{"formula": "a Si dangling bond (backed by two C and one N) near the interface of nitrided SiO2 on 4H-SiC(11-20)", "case": "0.6 Å into the 4H-SiC from interface 1, total charge 0, reaction: Si• + H2O → Si-OH + H", "xc": "DFT (r2SCAN)", "remark": "one path at one site in one model; an end point may not be fully relaxed; more than one step, with one saddle converged; not checked against measurements", "forward activation energy [eV]": 0.85}